| crystal | system | method | remark | O 1s binding energy (referenced to the vacuum level of the adsorbate-free surface, calibrated to one measured line) [eV] | oxygen 1s core-electron binding energy shift (ΔCEBE) from the same level in the substrate [eV] |
|---|---|---|---|---|---|
| low-cristobalite SiO2 (101) facet carrying trimethylsilyloxy groups at 2.4/nm² and OH at 2.4/nm² | O atom (in O4Ru; bonded to Ru, and to C of the surface) of reacted RuO4 (turned into CH3O4Ru (with CH3 from the slab, on Si)), θ = 0.61 nm⁻² | PBEsol ΔSCF on r2SCAN+rVV10 geometries | its lab check passed, but had no case like this; one of several forms of this termination; other products may be lower; less sure, as electrons probably drifted into a level that the hole pulls down | 537.50 | 0.28 |